Computed values

ZnCuAl4O8 (space group F-43m) by SevenNet-0 (machine-learned potential) -> volume 9.8 Å³ per atom
Mn5Co6Ga (space group Cmmm) by PBEsol -> bulk modulus 228 GPa
BaCu2InS4 (space group I-42m) by vdW-DF3-opt1 -> calculated band gap 0.00 eV
HfZrO2Se2 (space group Pmm2), pressurized to 2 GPa by PBEsol -> longest distance from Hf to its first shell of neighbours 1.965 Å, change in volume -1.888 %